DFT results

r2SCAN gives YMg5Rh2 (space group Immm) an ε″ (interband, 0.5 eV) of 67, an ε″ (interband, 0.75 eV) of 61, an ε″ (interband, 1 eV) of 47, an ε″ (interband, 1.25 eV) of 32, an ε″ (interband, 1.5 eV) of 23 and an ε″ (interband, 2 eV) of 12.

r2SCAN predicts that CoNiCuAl (space group F-43m) has an ε″ (interband, 0.5 eV) of 61, an ε″ (interband, 0.75 eV) of 47, an ε″ (interband, 1 eV) of 45, an ε″ (interband, 1.25 eV) of 37, an ε″ (interband, 1.5 eV) of 25 and an ε″ (interband, 2 eV) of 15.

r2SCAN gives Hf2SnN MAX phase (space group #194) an ε″ (interband, 0.5 eV) of 30, an ε″ (interband, 0.75 eV) of 38, an ε″ (interband, 1 eV) of 41, an ε″ (interband, 1.25 eV) of 27, an ε″ (interband, 1.5 eV) of 18 and an ε″ (interband, 2 eV) of 17.

r2SCAN gives Au3Sb (space group Pnma) an ε″ (interband, 0.5 eV) of 134, an ε″ (interband, 0.75 eV) of 89, an ε″ (interband, 1 eV) of 64, an ε″ (interband, 1.25 eV) of 49, an ε″ (interband, 1.5 eV) of 35 and an ε″ (interband, 2 eV) of 22.

r2SCAN predicts that rhombohedral niobium vanadium antimonide (Nb3V3Sb2) (space group #155) has an ε″ (interband, 0.5 eV) of 83, an ε″ (interband, 0.75 eV) of 56, an ε″ (interband, 1 eV) of 42, an ε″ (interband, 1.25 eV) of 46, an ε″ (interband, 1.5 eV) of 37 and an ε″ (interband, 2 eV) of 30.

r2SCAN gives MgCu4Ge2 (space group R-3m) an ε″ (interband, 3 eV) of 15 and an ε″ (interband, 5 eV) of 6.9.

r2SCAN gives Ca3Au2Ga7 (space group R-3m) an ε″ (interband, 3 eV) of 12 and an ε″ (interband, 5 eV) of 5.5.

r2SCAN+U predicts that cubic EuAmZrTiO6 (space group #216) has an ε″ (interband, 0.5 eV) of 7.1, an ε″ (interband, 0.75 eV) of 5.8, an ε″ (interband, 1 eV) of 6.3, an ε″ (interband, 1.25 eV) of 6.7, an ε″ (interband, 1.5 eV) of 2.2 and an ε″ (interband, 2 eV) of 0.37.